tetragonal Cu$_4$PbBaO$_4$ (space group I-4m2) by HSE06 -> volume per atom 16 A^3/atom
rhombohedral HgK$_2$Cs$_2$As$_2$ (space group R-3m), neutral cesium vacancy, supercell of 28 atoms by DD-r2SCANH (remark: doubtful: the k-mesh, or the interpolation on it, may be too coarse) -> computed widest gap in the density of states around E$_F$ 1.061 eV
monoclinic PtSnS$_2$Se$_2$ (space group Cm), two-dimensional crystal, N = 4 layers by rVV10 (remark: doubtful) -> electron affinity χ 4.9 eV
WSTe, indium substitutional on tungsten (6-fold site) in a sheet, 1 of 12 replaced by HLE16 -> total magnetization of the cell 1.021 μ_B, max. atomic spin moment m$_s$ 0.511 μ_B